Simulation summary

We ran TASK on rhombohedral ordered ZnTe$_{0.25}$Se$_{0.75}$ (R3m, #160) and found that its calculated TASK lowest direct band gap minus fundamental band gap is 0.00 eV. We ran r2SCAN+rVV10 on a (001) slab of tetragonal Fe$_{2}$Zn (I4/mmm, #139) and found that its γ$_{surf}$ is 2.06 J m⁻². When AgAs3 (R-3m) is calculated with r2SCAN+rVV10, the magnetic moment is 0.00 μB/atom. When tetragonal GeS$_{3}$Sc$_{4}$ (I4/mmm, #139) is calculated with DFT (r2SCAN), the formation energy from the elements is -1.86 eV atom⁻¹. When rhombohedral Bi$_{3}$InS$_{6}$ (R3m, #160) is calculated with strained cells' stresses (r2SCAN+rVV10), the longitudinal elastic stiffness given to AMSET is 59 GPa. We ran r2SCAN+rVV10 on monoclinic Sb$_{5}$Sc$_{6}$Te (C2/m, #12) and found that its formation energy from the elements is -1.19 eV atom⁻¹. When monoclinic Gd$_{2}$MoO$_{6}$ (C2/c, #15) is calculated with derived from Berry phases for the Born charges (r2SCAN+U), the largest principal component of the Born dynamical charge on molybdenum is 6.23 e. We ran r2SCAN+rVV10 on GaAlSbAs (R3m) and found that its crystal density is 4.72 g cm⁻³, its decomposition energy ΔE$_{d}$ (compound minus competing phases) is 104 meV per atom, its E$_{coh}$ per atom is 3.46 eV atom⁻¹ and its total density of states (TDOS) at E$_{F}$ is 0.00 per eV per atom. We ran DFT (r2SCAN) on rhombohedral BiInS$_{2}$ (R-3m, #166) and found that its mean atomic volume is 26.2 Å3/atom. We ran DFT (r2SCAN) on orthorhombic Hf$_{2}$N (Pnnm, #58) (spin-restricted) and found that its formation energy from the elements is -1.38 eV atom⁻¹. When the (100) surface of pyrite-type PdN2 (Pa-3) is calculated with DFT (r2SCAN), the γ$_{surf}$ is 0.46 J m⁻². We ran r2SCAN+U on rhombohedral CrN$_{2}$Ti (R-3m, #166) and found that its formation energy from the elements is -1.12 eV atom⁻¹. When Y2ZrN3 (C2/m) is calculated with DFT (r2SCAN), the mean atomic volume is 13.6 Å3/atom. We ran DFT (r2SCAN) on tetragonal Ag$_{2}$BGaSe$_{4}$ (I-4, #82) and found that its modulus of rigidity is 15 GPa and its tensile modulus is 43 GPa. When hexagonal ordered Hf$_{0.25}$Zr$_{0.75}$ (P-6m2, #187) is calculated with Meep, on r2SCAN, the wire-grid extinction ratio (ER) at λ = 365 nm is 28.8 dB and the WGP transmittance at 365 nm is 69 %. When tetragonal BiInSr (P4/nmm, #129) is calculated with DFT (r2SCAN), the hyperbolic bandwidth is 0.00 eV, the C* (CIE L*C*h) is 5, the CIE L* is 80, the redness (a*) is -1, the CIE b* is -4 and the plasma energy (minimum over polarisation directions) is 2.58 eV.